Simulation summary

Formula  Symmetry  Functional  Formation energy [eV per atom]
Ca1 O6 Sr3 Ti1  I4mm, #107  r²SCAN  -3.20
Co1 O4 Sb1  I4_1md, #109  r2SCAN+U  -1.45
Pa1 Sb5 Th3  P6_3/mcm, #193  r2SCAN+rVV10  -0.93
Mo1 Nb8 Se1  C2/m, #12  r2SCAN+rVV10  -0.15